Calculated properties

1. polar o-Hf0.5Zr0.5O2 co-doped on the cation sublattice with Ba (6.25%) and W (6.25%), stress-free, one quasi-random Hf14Zr14Ba2W2O64 cell: r²SCAN+rVV10 average transverse effective charge Z*T of Ba 2.91 e, average transverse effective charge Z*T of Hf 5.28 e, average transverse effective charge Z*T of Zr 5.37 e, average transverse effective charge Z*T of W 6.71 e, average transverse effective charge Z*T of O -2.63 e